[DD-PBE0 on HSE06 geometries] diamond-cubic Ge, Bi_Ge–P_Ge complex, at the measured lattice, charge +1, spin 1/2, about Cs symmetry, nucleus: Ge with 3 Ge at 2.42 to 2.44 Å and 1 Bi at 2.70 Å, 4.52 Å from the atom with the most spin, mean of 2 alike (remark: this charge is never the stable one; the isotropic part lacks core polarization): a_iso(⁷³Ge) = -15.8 MHz, uniaxial part (A∥ − A_iso)/2 of the Ge-73 hyperfine tensor = -3.83 MHz